Calculations on GaCl3 on a clean silicon (100) surface, p(2×2) reconstruction with asymmetric (buckled) dimers (coverage 0.85 per nm², reacted: split into Ga (on Si) and 3 × Cl (on Si), 3 Ga-Cl bonds opened) with r²SCAN+rVV10 (remark: this method missed its lab check; counts from the monomer, though the vapour can be largely dimers; other products may be lower) yield a reactive adsorption energy from the gas (negative if exothermic) of -3.69 eV. With PBEsol at r²SCAN's lattice, we obtain for the oxygen-molybdenum pair (O_i–Mo_In) in bixbyite indium(III) oxide (charge +3, C1 symmetry, local vibrational mode: the only one found about its light atoms, mainly a stretch of O-O) (remark: its lab check passed, but had no case like this; the defect has a further local mode, which wasn't calculated) a harmonic wavenumber of 927 cm-1. With rev-vdW-DF2, we obtain for the reaction Ta(CO)2* → Ta(CO)* + CO* on Si-terminated TaSi2(10-12) (remark: this method missed its lab check; the barrier may be too low, as DFT didn't follow the whole path) an activation barrier from the adsorbed reactant of 0.51 eV. Calculations on gaseous SiCl(NHMe) (name: chloro(methylamido)silicon) with binary-encounter-Bethe (BEB) theory on Hartree-Fock orbitals with an ωB97M-V threshold (remark: not checked against measurements) yield a peak total electron-impact ionization cross section of 11.3 Å² and an electron energy at the peak of the ionization cross section of 69 eV. Calculations on N on Se's site in free-standing monolayer GeSe (puckered) with HSE (remark: such sites, shapes and spins missed their lab check) yield a net spin moment (charge +1) of 0.0 μB, a distance from the N atom to its nearest neighbour, Ge (charge +1) of 1.75 Å, a Bader charge of the N atom (charge +1) of -1.51 e, a net spin moment (charge 0) of 1 μB, a distance from the N atom to its nearest neighbour, Ge (charge 0) of 1.84 Å and a Bader charge of the N atom (charge 0) of -1.56 e. With CCSD(T)//ωB97X-D3(BJ), we obtain for RhCl2⁺ formation from gas-phase RhOCl2 (e⁻ + RhOCl2 → RhCl2⁺ + O + 2e⁻) (remark: not checked against measurements; some of this molecule's thresholds have a large triples correction; a ground state's spin is unsure) a thermochemical threshold energy at 0 K of 13.79 eV. With LAK ΔSCF on r²SCAN geometries, we obtain for an In atom (with a share of the trapped electrons; neighbours O at 2.16, 2.19, 2.29 and 2.33 Å; nearest metal In at 2.81 Å; 3.61 Å from the defect) at interstitial H (charge -1; as a hydroxyl; nearest metals In at 2.5 Å, Zn at 2.7 Å, In at 2.7 Å, In at 2.8 Å and In at 3.1 Å) in amorphous mixed oxide of indium, gallium and zinc in the atomic proportions 3:1:1 (remark: not checked against measurements; a learned potential made the glass; it may ionize in a larger cell; metals trap two of the electrons, and in HSE06 such forms are almost never as stable as charge +1; includes a lasting rearrangement of the glass; without the cell's charged background, about 0.2 eV higher per unit of positive charge) a core-level In 3d binding-energy shift (relative to its element's mean in the defect-free film) of -0.50 eV. Calculations on vanadium replacing magnesium in periclase (magnesium oxide) (charge q = 0, 2S = 3, n_def = 1×10²⁰ cm⁻³, T = 300 K, BTE-RTA) with HSE06 (partly with r²SCAN force constants) + T-matrix and Boltzmann transport (remark: the same calculation in r2SCAN missed its lab check; leaves out scattering by the defect's spin or reorientation) yield a phonon frequency (below which 50% of the heat is carried) of 6.1 THz and a phonon mean free path (below which 50% of the heat is carried) of 36 nm. Calculations on RbGa7 [R-3m] (r2SCAN structure) with HSE06 + Boltzmann transport with a constant mean free path (remark: not checked against measurements) yield a transverse orbital magnetoresistance Δρ/ρ (averaged over three axes, with field times mean free path at 100 T nm) of 2.8 %, a transverse orbital magnetoresistance Δρ/ρ (averaged over three axes, with field times mean free path at 1000 T nm) of 88 %, a longitudinal orbital magnetoresistance Δρ/ρ (averaged over three axes, with field times mean free path at 100 T nm) of 1.8 % and a longitudinal orbital magnetoresistance Δρ/ρ (averaged over three axes, with field times mean free path at 1000 T nm) of 37 %. Calculations on interstitial Zn in zinc-blende SiGe [F-43m] (an ordered alloy, net spin 1 μB at charge +1 and 0 μB at charge 0) with HSE (remark: such values missed their lab check) yield an emission width at 0 K (electron capture at charge +1) of 0.05 eV and an emission width at 0 K (hole capture at charge 0) of 0.05 eV. Calculations on Si-C bond breaking in the SiF3-CH(SiH3)2 model cluster for SiC or SiCO (etch species: HF2⁻, solvent: water) (explicit solvation by 3 further H2O, 1 mol dm⁻³ etchant, by an associative mechanism) with r²SCAN-D4/SMD//B3LYP-D4 (remark: this method missed its lab check) yield a Gibbs energy of the product complex relative to the separated reactants (25 °C) of -120.2 kJ/mol. Calculations on the elementary step RuO(OH)* + H* → RuO* + H2O* on Ru(10-15) with RPBE//rev-vdW-DF2 (remark: this method puts whole depositions too far uphill) yield a reaction energy (each species adsorbed separately) of 0.23 eV. Calculations on a rutile TiO2 supercell (8 formula units) containing 1 oxygen vacancy and 2 Al substituting for Ti ((100) epilayer commensurately strained on RuO2, most stable atomic arrangement identified, sp. gr. P1) with GGA-PBEsol (remark: not checked against measurements; functionals give different space groups) yield a strain energy relative to the stress-free cell of 61.8 meV per formula unit, a mean in-plane stress (positive if tensile) of 5.9 GPa, a strain imposed on the film's plane through the basal lattice constant (positive if tensile) of -1.80 % and a strain imposed on the film's plane through lattice constant c (positive if tensile) of 4.96 %. Calculations on an In atom (with a share of the trapped electrons; neighbours O at 2.03, 2.11 and 2.18 Å; nearest metal In at 2.72 Å; 3.72 Å from the defect) at interstitial H (charge -1; as a hydroxyl; nearest metals Zn at 2.6 Å, Zn at 2.6 Å, In at 2.7 Å, Ga at 2.8 Å and Ga at 3.1 Å) in amorphous InGaZnO4 of low density (4.75 g/cm³) with r²SCAN (remark: not checked against measurements; a learned potential made the glass; metals trap two of the electrons, and in HSE06 such forms are almost never as stable as charge +1; without the cell's charged background, about 0.2 eV higher per unit of positive charge; with the core hole its sign may differ) yield an initial-state In 1s binding-energy shift (relative to its element's mean in the defect-free film) of 0.22 eV and an initial-state In 1s binding-energy shift (relative to the same atom without the defect) of -0.10 eV. Calculations on the ligand transfer O* + BBr3 → O-BBr2* + Br*, which hands Br to a top Mo atom (originally bonded to 6 O) on MoO3(010) (α phase, bare surface) (1.29 nm² supercell) with transition-state theory on RPBE//r²SCAN+rVV10 (remark: not checked against measurements; a higher saddle may lie on the way; the saddle covers only a later part of the step; the slab may be too thin) yield a log10 of the rate of crossing the barrier in s⁻¹ (from the gas at 1 Torr, per free site, 150 °C) of -18.1, a log10 of the rate of crossing the barrier in s⁻¹ (from the gas at 1 Torr, per free site, 250 °C) of -14.6 and a log10 of the rate of crossing the barrier in s⁻¹ (from the gas at 1 Torr, per free site, 350 °C) of -12.2. With transition-state theory on CCSD(T)//PBE0-D3(BJ), we obtain for the gas-phase reaction SeH(hmds) → Se + SiMe3(NHSiMe3) (hmds: bis(trimethylsilyl)amido) (remark: not checked against measurements; the products need a change of spin) a log10 of the high-pressure rate constant in s⁻¹ (200 °C) of -2.3, a log10 of the high-pressure rate constant in s⁻¹ (300 °C) of 0.4 and a log10 of the high-pressure rate constant in s⁻¹ (400 °C) of 2.2. Calculations on an inhibitor layer of benzoic acid (bound by PhCOOH + NH2* → C7H5O2* + NH3) on non-crystalline Si3N4 with 4.3 surface NH2 and 4.3 surface NH per square nanometer (surface cell area 1.16 nm²) with rev-vdW-DF2//r²SCAN+rVV10 (remark: r2SCAN+rVV10 missed its lab check on layers' densities and losses; one patch of a glass that a learned potential made; the slab has a lower form) yield a reaction energy per added molecule (from 0 to 0.9 per nm²) of -0.85 eV, a reaction energy per added molecule (from 0.9 to 1.7 per nm²) of -0.72 eV, a reaction energy per added molecule (from 1.7 to 2.6 per nm²) of -0.72 eV, a reaction energy per added molecule (from 2.6 to 3.4 per nm²) of -0.75 eV and a reaction energy per added molecule (from 3.4 to 4.3 per nm²) of -0.48 eV. With rev-vdW-DF2, we obtain for the reaction TaBr5* + H* → TaBr4* + HBr* on Al-terminated Al3Ta(110) (remark: this method puts whole depositions too far uphill) a reaction energy (each species adsorbed separately) of 0.16 eV. Calculations on the gas-phase reaction ZrCl3(OMe) → ZrHCl3 + HCHO with transition-state theory on CCSD(T)//PBE0-D3(BJ) (remark: not checked against measurements; the saddle lies below the separated products) yield a log10 of the high-pressure rate constant in s⁻¹ (200 °C) of -14.2, a log10 of the high-pressure rate constant in s⁻¹ (300 °C) of -9.3 and a log10 of the high-pressure rate constant in s⁻¹ (400 °C) of -5.8. With r²SCAN-D4//ωB97X-D3(BJ), we obtain for gaseous Ni(O2CH)2 (name: bis(formato)nickel) (remark: not checked against measurements) an anion vertical detachment energy of 2.19 eV. Calculations on gaseous PH2(SiH3) (name: (silyl)phosphine) with ωB97M-V//ωB97X-D3(BJ) (remark: the ion is at best metastable) yield a Si 3p share of the extra electron's orbital in the relaxed anion of 38 %, a P 3p share of the extra electron's orbital in the relaxed anion of 32 %, a Si 3s share of the extra electron's orbital in the relaxed anion of 13 %, a H 1s share of the extra electron's orbital in the relaxed anion of 9 %, a share of the extra electron's orbital in the relaxed anion that lies outside the free atoms' occupied shells of 6 % and a root-mean-square radius of the extra electron's orbital in the relaxed anion of 2.6 Å. Calculations on an O atom (bonded to 2 In and 1 Ga; 3.85 Å from the defect) at interstitial H (charge +1; as a hydroxyl; nearest metals Ga at 2.3 Å, Ga at 2.5 Å, Zn at 2.6 Å, In at 2.7 Å and Zn at 3.2 Å) in amorphous mixed oxide of indium, gallium and zinc in the atomic proportions 2:2:1 with LAK on r²SCAN geometries (remark: such values missed their lab check; a learned potential made the glass) yield a quadrupole coupling C_Q of ¹⁷O of 3.33 MHz. Calculations on the gas-phase dissociative electron attachment e⁻ + Mo(O)Et → MoEt + O⁻ with ωB97M-V//ωB97X-D3(BJ) (remark: not checked against measurements) yield a thermochemical threshold energy at 0 K of 4.57 eV. With rev-vdW-DF2, we obtain for the elementary step W(CH3)Br* + * → W(CH3)* + Br* on W(110) (remark: this method puts whole depositions too far uphill) a reaction energy (each species adsorbed separately) of 0.35 eV. Calculations on the elementary step BHCl2* + * → BCl2* + H* on Mo(111) with optB88-vdW//rev-vdW-DF2 (remark: not checked against measurements) yield a reaction energy (each species adsorbed separately) of 0.42 eV. With r²SCAN, we obtain for interstitial oxygen in amorphous indium gallium oxide (In:Ga = 3:1) (charge -2, as an oxide ion, with O bonded to In at 2.10 Å, In at 2.17 Å, In at 2.21 Å, In at 2.31 Å) (remark: a learned potential made the glass) a highest harmonic wavenumber of the defect's atoms, with the host held of 557 cm-1 and a Bader charge of that O of -1.30 e. Calculations on P on Si's site next to a vacancy of Si in 4H-SiC [P63mc] (4H polytype, charge -1, spin 1, on the hexagonal site of Si and the quasi-cubic site of Si, about Cs symmetry, nucleus: Si with 4 C at 1.83 to 1.92 Å, 1.83 Å from the atom with the most spin, mean of 2 alike) with PBEsol on HSE06 geometries yield a net spin on the atom (in its Voronoi cell) of 0.020 electrons. Calculations on a 5-layer stack of BN in Ab Ca Ac Ca Ab stacking (site letters run upward through the stack, cations lowercase and anions uppercase) with LDA (remark: not checked against measurements) yield a mean electrostatic potential at layer 2's atoms minus layer 1's (from the bottom) of -128.8 mV, a mean electrostatic potential at layer 3's atoms minus layer 2's (from the bottom) of -2.6 mV, a mean electrostatic potential at layer 4's atoms minus layer 3's (from the bottom) of 2.6 mV and a mean electrostatic potential at layer 5's atoms minus layer 4's (from the bottom) of 128.8 mV. Calculations on gaseous Mo(NH2)2 (name: diamidomolybdenum) with ωB97X-D3(BJ) yield a Mo-N distance (center to ligand) of 1.971 Å and a N-Mo-N angle of 141 degrees. Calculations on manganese replacing gallium (MnGa) in β-gallium(III) oxide [C2/m, monoclinic] (6-fold O-coordinated Ga site, mean distance 2.00 Å, total magnetic moment 4 μB for q = 0 and 5 μB for q = -1) with HSE06 + one-dimensional multiphonon theory (remark: depends on where the coupling is taken; such values missed their lab check badly, and real capture can be far faster) yield a direct multiphonon capture cross-section at 300 K (electron capture at charge 0) of 7.6e-17 cm², a direct multiphonon capture cross-section at 150 K (electron capture at charge 0) of 6.5e-17 cm², a direct multiphonon capture cross-section at 450 K (electron capture at charge 0) of 8.9e-17 cm², a direct multiphonon capture coefficient at 300 K (electron capture at charge 0) of 1.7e-09 cm³/s and an activation energy of the capture cross-section near 300 K (electron capture at charge 0) of 0.01 eV. Calculations on gaseous Ag(C2H4) (name: (ethylene)silver) with ωB97M-V//ωB97X-D3(BJ) yield a Ag 5s share of the orbital emptied by vertical ionization of 91 %, a share of the orbital emptied by vertical ionization that lies outside the free atoms' occupied shells of 5 % and a root-mean-square radius of the orbital emptied by vertical ionization of 2.0 Å. Calculations on an In atom (bonded to 5 O; 2.67 Å from the defect) at interstitial H (charge -1; as a hydroxyl; nearest metals In at 2.7 Å, In at 2.7 Å, Ga at 2.9 Å, In at 3.0 Å and In at 3.0 Å) in In-Ga-O in the amorphous phase (In:Ga at. ratio 1:1) with LAK on r²SCAN geometries (remark: such values missed their lab check, which had only other elements; a learned potential made the glass; metals trap two of the electrons, and in HSE06 such forms are almost never as stable as charge +1) yield a quadrupole coupling C_Q of ¹¹⁵In of -188 MHz.